DFT results

When gaseous Cu(nacnac)(SMe2)⁻ (doublet, in loosely held pieces, anion of: (dimethyl sulfide)(N,N'-dimethyl-2,4-pentanediiminato)copper) is calculated with ωB97X-D3(BJ) (remark: the ion is at best metastable), the shortest Cu–N distance is 1.993 Å and the distance between the copper and sulfur atoms is 4.457 Å.